formula & symmetry & method & shear modulus G [GPa] & E-modulus [GPa] \\
\hline
trigonal HgPd$_{2}$Te$_{3}$ & P$\bar{3}$m1, No. 164 & r2SCAN+rVV10 & 19 & 52 \\